Calculated properties

LAK on r2SCAN geometries gives an O atom (bonded to 1 In, 1 Ga and 2 Zn; 2.48 Å from the defect) at interstitial H (charge -1; as H on metal; nearest metals Zn at 1.7 Å, In at 1.8 Å, Zn at 2.8 Å, In at 2.8 Å and Ga at 2.9 Å) in am-InGaZnO4 (remark: such values missed their lab check; a learned potential made the glass; usually not the lowest form at this charge; the sign means little, as η is near 1) a ¹⁷O NMR quadrupolar coupling parameter C_Q of -3.02 MHz.